{"formula": "Y2Mn2Te5", "sg": "#12", "xc": "r²SCAN+rVV10", "largest atomic moment [μB]": 4.32, "magnetisation [T]": 0.00, "lead of parallel spins over the best other order [meV per magnetic atom]": -61}
{"formula": "CoMoF7", "sg": "#74", "xc": "HSE06+D3", "volume [Å³/atom]": 15.2}
{"formula": "Cu2HgSn2O4", "sg": "#1", "xc": "r²SCAN+rVV10", "density [g/cm³]": 8.63, "energy above competing phases [meV/atom]": 60, "cohesive energy [eV/atom]": 4.28, "states at Fermi level [per eV per atom]": 0.08}
{"formula": "AlOsO4", "sg": "#2", "xc": "r2SCAN", "bulk modulus [GPa]": 246}